Formula; Symmetry; Case; Method; Remark; Result
V-Ir compound V3Ir; Fm-3m; (110) slab, d_slab = 6.3 Å; r²SCAN+rVV10; -; density of states within about 0.2 eV of the Fermi level 1.152 states/eV per atom
Ti5In; P-62m; (10-10) surface, 13.1 Å film; r²SCAN; -; density of states within about 0.2 eV of the Fermi level 1.231 states/eV per atom
HfNiAl; P-62m; -; v2-sregTM; -; density of states within about 0.2 eV of the Fermi level 0.403 states/eV per atom
VCo2NiSi5 (vanadium cobalt nickel silicide); P3m1; (11-20) slab, d_slab = 3.8 Å; GGA-PBEsol; -; density of states within about 0.2 eV of the Fermi level 0.661 states/eV per atom
(110)-oriented MnCu2Al Heusler alloy surface; -; d_slab = 8.3 Å; LDA; -; "density of states within about 0.2 eV of the Fermi level 0.489 states/eV per atom; largest spin moment on one atom 4.161 μB"
(11-20)-oriented TiNb3C2As2 surface; P3m1; d_slab = 8.2 Å; r²SCAN; -; density of states within about 0.2 eV of the Fermi level 0.517 states/eV per atom
AgInS2 (silver indium sulfide); Pmn21; -; r²SCAN+D4; -; density of states within about 0.2 eV of the Fermi level 0.037 states/eV per atom
Mg-La-Sc compound Mg3La4Sc; P4/mmm; (110) slab, d_slab = 13.7 Å; r²SCAN+D3(BJ)-ATM; -; density of states within about 0.2 eV of the Fermi level 1.238 states/eV per atom
ScNiAl; P-62m; (10-10) surface, 5.9 Å film; r²SCAN; -; density of states within about 0.2 eV of the Fermi level 0.801 states/eV per atom
CuZnAs (copper zinc arsenide); P-3m1; (0001) slab, d_slab = 7.2 Å; GGA-PBEsol; -; density of states within about 0.2 eV of the Fermi level 0.432 states/eV per atom
Ir-Co compound IrCo4; I4/m; -; SCAN+rVV10; -; "density of states within about 0.2 eV of the Fermi level 0.646 states/eV per atom; spin polarisation near the Fermi level -38.87 %; largest spin moment on one atom 1.963 μB"
Mg5In6Al; Immm; (001) surface, 20.4 Å film; r²SCAN; -; density of states within about 0.2 eV of the Fermi level 0.389 states/eV per atom
In4Sn; P4/nbm; (101) surface, 9.2 Å film; GGA-PBEsol; -; density of states within about 0.2 eV of the Fermi level 0.431 states/eV per atom
Sc5HfZn6; Cmmm; (010) surface, 20.9 Å film; GGA-PBEsol; -; density of states within about 0.2 eV of the Fermi level 1.057 states/eV per atom
Ti-Mo compound TiMo3; Cmmm; (010) slab, d_slab = 4.5 Å; WC; doubtful; density of states within about 0.2 eV of the Fermi level 1.317 states/eV per atom
Ti6RuFe; -; (100) film, about 11 Å thick ({110} on the underlying tetragonal axes), with Co for the outermost Fe; GGA-PBEsol; -; density of states within about 0.2 eV of the Fermi level 1.151 states/eV per atom
Ta8Au; I4/mmm; -; r²SCAN+SOC; -; density of states within about 0.2 eV of the Fermi level 0.720 states/eV per atom
Sc-Pt-Pd compound Sc2PtPd; Fm-3m; (110) slab, d_slab = 13.8 Å; MS-PBEl; -; density of states within about 0.2 eV of the Fermi level 0.631 states/eV per atom
V4Al5; I4/mmm; -; HSE; -; density of states within about 0.2 eV of the Fermi level 0.405 states/eV per atom
Pd-Au-Sn compound Pd8AuSn2; Immm; (001) slab, d_slab = 12.0 Å; MVS; -; density of states within about 0.2 eV of the Fermi level 0.392 states/eV per atom
W-Ni compound WNi8; I4/mmm; (001) slab, d_slab = 3.5 Å; r²SCAN; -; density of states within about 0.2 eV of the Fermi level 1.551 states/eV per atom
Sc-Zr-Rh compound Sc4ZrRh5; P4/mmm; -; vdW-DF; -; density of states within about 0.2 eV of the Fermi level 0.546 states/eV per atom
Ba-Mg-Zn compound Ba3Mg2Zn; P4/mmm; -; GGA-PBEsol; -; "density of states within about 0.2 eV of the Fermi level 0.867 states/eV per atom; shear modulus (Hill average) 11.82 GPa; Young's modulus (Hill average) 29.57 GPa; elastic constant C11 27.66 GPa; elastic constant C12 14.02 GPa; elastic constant C13 16.80 GPa"
La3ZnAl3Si2 (lanthanum zinc aluminum silicide); P-62m; (10-10) slab, d_slab = 12.5 Å; LDA; -; density of states within about 0.2 eV of the Fermi level 0.367 states/eV per atom